Computed values

[DFT (LDA)] Mo2Nb2C3 [#166], 2 + 2 superlattice: ΔHf = -0.23 eV atom⁻¹